First-principles data

When an O atom (neighbours Ga at 1.78 Å (which has 4 O), In at 1.97 Å (4 O); 2.92 Å from the defect) at an O vacancy (charge 0; the missing O was bonded to 2 In and 1 Ga; nearest metals In at 1.8 Å, Ga at 1.8 Å, In at 2.5 Å, Ga at 3.6 Å and Ga at 3.6 Å) in amorphous In-Ga oxide (In:Ga = 1:2) (1 eV broadening, energy scale calibrated to ZnO's measured peak) is calculated with r2SCAN with a full core hole (remark: not checked against measurements; a learned potential made the glass), the σ_peak (O K-edge absorption, 1st of 4 peaks) is 0.47 Mb, the absolute height of the 2nd of 4 peaks in the oxygen K-edge absorption spectrum is 0.92 Mb, the σ_abs at the 3rd of 4 O K-edge peaks is 0.68 Mb and the oxygen K-edge X-ray absorption cross section at peak 4 of 4 is 0.48 Mb.